First-principles data

* Al<sub>2</sub>S<sub>3</sub> in #167, (10-10) surface, 7.0 Å film: PET-OMat-S (machine-learned potential) surface energy 0.32 J/m2
* GaAl3B2N6 in Cm: DFT-PBE mean distance from Al to its 4 nearest neighbours 1.885 Å
* GePb in #156, Bi on the Pb site (Bi<sub>Pb</sub>) (site 1 of 3), 1 in 12: DFT-PBEsol density of states within about 0.4 eV of the Fermi level 0.448 states/eV per atom
* Al<sub>2</sub>AsP in #156, neutral As vacancy (V<sub>As</sub>) (site 3 of 3), 48-atom cell: DFT (LDA) (remark: doubtful: the moment doesn't fit the electron count, so bands are partly filled on this k-mesh) net spin moment of the cell 0.775 μB, largest spin moment on one atom 0.173 μB
* As<sub>2</sub>GaIn<sub>3</sub>Sb<sub>2</sub> in #42: PET-MAD-S 1.6 (machine-learned potential) volume 30.0 Å³/atom
* CuPt-type AsGa<sub>2</sub>Sb, Si on the As site (Si<sub>As</sub>), 1 in 7: PET-MAD-S 1.6 (machine-learned potential) substitution energy 0.94 eV
* CdI2-type Br<sub>2</sub>Fe, 2D slab, 4 layers: rVV10 work function 5.45 eV
* NbS<sub>2</sub> in #194, 2D slab, 1 layer: PBE+D3(BJ) cleavage energy 0.59 J/m2
* IrO<sub>4</sub>Ti in #65, (010) surface, 6.5 Å film: DFT-PBEsol computed band gap 0.00 eV
* Ti4CN3 in Cmmm, neutral Ti vacancy (next to 2 C and 4 N), 32-atom cell, from the pure elements: DFT-PBE defect formation energy 4.66 eV
* Pt<sub>2</sub>Si<sub>3</sub> in #194, neutral Pt self-interstitial (Pt<sub>i</sub>), 30-atom cell: DFT-PBEsol largest shift of a host atom 0.835 Å
* CuSbSr in #194, (11-20) surface, 6.7 Å film: MACE-MPA-0 (machine-learned potential) surface energy 0.78 J/m2